Simulation summary

GGA-PBEsol predicts that HgAsP(11-20) surface (R3m) (7.0 Å film) has a valence band maximum below the vacuum level of 4.78 eV. HSE12s gives NbO2(001) surface (P2_1/c) (10.1 Å film) (remark: doubtful: this k-mesh is coarse for a metal) a valence band maximum below the vacuum level of 5.30 eV. optPBE-vdW predicts that ordered Mg0.5Hg0.5I(11-20) surface (R-3m) (12.3 Å film) has a valence band maximum below the vacuum level of 5.16 eV. LDA predicts that a two-dimensional crystal of InGeTe3 (R-3) (2 layers) has a valence band maximum below the vacuum level of 5.44 eV. GGA-PBEsol predicts that Al2BPAs2(11-20) surface (P3m1) (5.6 Å film) has a valence band maximum below the vacuum level of 4.76 eV. HISS+SOC gives the (110) surface of Lu2ZrO5 (Cmcm) (7.6 Å film) a valence band maximum below the vacuum level of 7.22 eV. HSE gives SrSn2Te3(11-20) surface (P-3m1) (11.3 Å film) a valence band maximum below the vacuum level of 4.24 eV. r2SCAN+D3(BJ) gives the (100) surface of Cd3Hg2SeTe4 (Imm2) (9.1 Å film) a valence band maximum below the vacuum level of 5.37 eV. rVV10 predicts that a two-dimensional crystal of CaOCl (C2/m) (1 layer) has a valence band maximum below the vacuum level of 7.51 eV. HSE12+SOC gives Y2PbTe4(001) surface (C2/m) (20.4 Å film) a valence band maximum below the vacuum level of 5.93 eV. BEEF-vdW gives the (010) surface of MgHgZnTe3 (Cm) (6.7 Å film) a valence band maximum below the vacuum level of 5.50 eV. HSE gives Sc2Te3(11-20) surface (R-3) (3.5 Å film) a valence band maximum below the vacuum level of 5.49 eV.